Computed values

Within HSE06, Ta5WSn2 (space group P-4m2) (remark: doubtful: it includes the strain energy of another functional's geometry) is found to have an energy of mixing from W3Sn and Ta3Sn in the Pm-3n structure of -45.98 meV/atom.